PBEsol gives the band of the rock of CH2 bonded to C and N (mixed with the rock of CH3 bonded to C; the higher in wavenumber of 2 such; one mode per cell) at the reacting site after the step O-SiMe3* + SiH2(NEt2)2 → O-SiH2(NEt2)* + SiMe3(NEt2) (earlier: SiMe3(NMe2) binds at O-H and loses NMe2 as HNMe2) on Q³ α-cristobalite SiO₂(101) surface (4.9 SiOH nm⁻²) (in-plane cell area of 1.6 nm²) (remark: not checked against measurements; the product may have lower forms) an IR band intensity per simulation cell (electric field along the surface normal) of 0.5 km/mol.